- 6H-SiC (0001) covered by ScRh3: DFT (r2SCAN) interfacial energy σ 0.38 J m⁻²
- H-terminated diamond (100) covered by molybdenum phosphide: DFT (r2SCAN) interfacial energy σ 1.98 J m⁻²
- 3C-SiC (110) covered by iridium monosilicide: DFT (r2SCAN) interfacial energy σ 1.65 J m⁻²
- InAlP2 (001) covered by YGa2: DFT (r2SCAN) interfacial energy σ 0.02 J m⁻²
- RhO2 on Si(111): DFT (r2SCAN) interfacial energy σ -6.82 J m⁻²
- N-terminated diamond (100) covered by copper: DFT (r2SCAN) interfacial energy σ 3.27 J m⁻²
- RuB2 on ZnO(10-10): DFT (r2SCAN) interfacial energy σ 1.65 J m⁻²
- Ru2Si on diamond(001): DFT (r2SCAN) interfacial energy σ 3.93 J m⁻²
- germanium (100) covered by IrGa: DFT (r2SCAN) interfacial energy σ 0.63 J m⁻²
- silicon (111) covered by Sc3Si5, with Sn segregation: DFT (r2SCAN) interfacial energy σ 0.66 J m⁻²
- silicon (110) covered by lutetium monosilicide, with Sb segregation: DFT (r2SCAN) interfacial energy σ 0.99 J m⁻²
- gallium nitride (0001) covered by zirconium diboride: DFT (r2SCAN) interfacial energy σ 0.39 J m⁻²